First-principles data

magnesium molybdenum oxide MgMoO4 (P2/c, No. 13) | r2SCAN meta-GGA | elastic constant (C46): -8.2 GPa
erbium cobalt silicide ErCo3Si2 (Imma, No. 74) | r2SCAN meta-GGA | elastic constant (C44): 137 GPa | elastic constant (C55): 117 GPa | elastic constant (C66): 118 GPa
Sr3Fe2PtO9 (P-3m1) | r²SCAN+U | elastic constant (C11): 268 GPa | elastic constant (C12): 107 GPa | elastic constant (C13): 98.6 GPa | elastic constant (C33): 275 GPa | elastic constant (C44): 74.8 GPa | elastic constant (C14): 12.2 GPa
NiSeO2 (P1, No. 1) | r²SCAN+U | elastic constant (C45): -2.2 GPa | elastic constant (C46): 2.2 GPa | elastic constant (C56): -5.1 GPa
C9H12ClN (P-1, No. 2) | r²SCAN+rVV10 | elastic constant (C11): 22.6 GPa | elastic constant (C12): 10.3 GPa | elastic constant (C13): 6.5 GPa | elastic constant (C22): 16.9 GPa | elastic constant (C23): 6.7 GPa | elastic constant (C33): 29.2 GPa
RbPO3 (P21/c, No. 14) | r2SCAN meta-GGA | elastic constant (C11): 44.4 GPa | elastic constant (C12): 22.9 GPa | elastic constant (C13): 16.7 GPa | elastic constant (C22): 74.6 GPa | elastic constant (C23): 9.8 GPa | elastic constant (C33): 41.1 GPa
Sc6Sn2B (Fm-3m) | r2SCAN meta-GGA | elastic constant (C11): 119 GPa | elastic constant (C12): 52.0 GPa | elastic constant (C44): 59.1 GPa
Ta-Nb-Al compound TaNb14Al (P4/mmm, No. 123) | r2SCAN meta-GGA | elastic constant (C11): 246 GPa | elastic constant (C12): 136 GPa | elastic constant (C13): 135 GPa | elastic constant (C33): 246 GPa | elastic constant (C44): 24.4 GPa | elastic constant (C66): 30.7 GPa
V2O3F3 (P1) | r²SCAN+U | elastic constant (C11): 87.3 GPa | elastic constant (C12): -33.8 GPa | elastic constant (C13): 20.1 GPa | elastic constant (C22): 83.6 GPa | elastic constant (C23): 30.7 GPa | elastic constant (C33): 138 GPa
KBi(C2O4)2·5H2O (Fdd2, No. 43) | r²SCAN+rVV10 | elastic constant (C44): 24.6 GPa | elastic constant (C55): 6.1 GPa | elastic constant (C66): 8.4 GPa
Ti(AsO4)F (C2/c, No. 15) | r2SCAN meta-GGA | elastic constant (C11): 234 GPa | elastic constant (C12): 44.1 GPa | elastic constant (C13): 75.1 GPa | elastic constant (C22): 56.0 GPa | elastic constant (C23): 21.0 GPa | elastic constant (C33): 162 GPa
La-Ni-Ga compound La3Ni2Ga4 (C2/m, No. 12) | r2SCAN meta-GGA | elastic constant (C46): 1.0 GPa
calcium magnesium oxide CaMg3O4 (Pmmm, No. 47) | r2SCAN meta-GGA | elastic constant (C44): 118 GPa | elastic constant (C55): 93.9 GPa | elastic constant (C66): 119 GPa
platinum tin sulfide PtSnS4 (C2/m, No. 12) | r²SCAN+rVV10 | elastic constant (C44): 59.2 GPa | elastic constant (C55): 17.6 GPa | elastic constant (C66): 13.7 GPa | elastic constant (C15): -2.2 GPa | elastic constant (C25): -3.5 GPa | elastic constant (C35): -22.1 GPa
strontium magnesium platinum silicide SrMg2PtSi (I4mm, No. 107) | r2SCAN meta-GGA | elastic constant (C11): 111 GPa | elastic constant (C12): 24.6 GPa | elastic constant (C13): 51.1 GPa | elastic constant (C33): 110 GPa | elastic constant (C44): 29.8 GPa | elastic constant (C66): 33.3 GPa
W-Co-Ni compound W2Co3Ni3 (R32, No. 155) | r2SCAN meta-GGA | elastic constant (C11): 355 GPa | elastic constant (C12): 240 GPa | elastic constant (C13): 176 GPa | elastic constant (C33): 332 GPa | elastic constant (C44): 98.2 GPa | elastic constant (C14): 39.7 GPa